## trigonal Ti3Fe8Al in P3m1, No. 156
r2SCAN results
formation energy: -0.20 eV per atom